| compound | space group | case | theory | remark | energy of formation [eV] |
|---|---|---|---|---|---|
| Al$_{5}$Ga$_{3}$Sb$_{8}$ | Cm, monoclinic | neutral aluminum-on-antimony antisite (Al$_{\mathrm{Sb}}$) (site 6 of 6), 32-atom cell, from the pure elements | PBE | doubtful | 1.6 |
| hcp aluminum | - | neutral aluminum self-interstitial (Al$_{\mathrm{i}}$), 48-atom cell, from the pure elements | LDA | doubtful: it includes the strain energy of another functional's geometry | 2.0 |
| GeHfN$_{8}$Si$_{4}$ | I$\bar{4}$, tetragonal | neutral oxygen in an interstitial position (O$_{\mathrm{i}}$), 28-atom cell, from the pure elements | PBE | doubtful: it includes the strain energy of another functional's geometry | 0.4 |
| KAuF4 | I4/mcm | neutral F interstitial, 24-atom cell, from the pure elements | PBE+D3(BJ) | - | 0.4 |
| GeO$_{4}$Sn | Pmn2$_{1}$, orthorhombic | neutral tin vacancy defect (Vac$_{\mathrm{Sn}}$), 24-atom cell, from the pure elements | AM05 | doubtful: it includes the strain energy of another functional's geometry | 11.5 |
| CN$_{2}$Zr$_{3}$ | P$\bar{3}$m1, trigonal | neutral zirconium vacancy defect (Vac$_{\mathrm{Zr}}$) (next to 3 C and 3 N), 24-atom cell, from the pure elements | LDA | doubtful: it includes the strain energy of another functional's geometry | 6.1 |
| MoS$_{2}$Te$_{2}$W | P$\bar{6}$m2, hexagonal | neutral sulfur-on-tungsten antisite (S$_{\mathrm{W}}$), 24-atom cell, from the pure elements | rev-vdW-DF2 | - | 4.4 |
| Hf$_{2}$N$_{2}$S | Immm, orthorhombic | neutral sulfur vacancy defect (Vac$_{\mathrm{S}}$), 25-atom cell, from the pure elements | PBE | doubtful: it includes the strain energy of another functional's geometry | 4.3 |